Simulation summary

We ran r2SCAN on HSE06 geometries on gallium-site osmium in gallium mononitride (GaN) (charge +2, spin 1/2, about Cs symmetry, nucleus: Ga with 4 N at 1.91 to 2.05 Å, 3.21 Å from the atom with the most spin, mean of 2 alike) and found that its quadrupole coupling eQVzz/h of ⁶⁹Ga is 32.8 MHz and its net spin on the atom (in its Voronoi cell) is 0.012 electrons.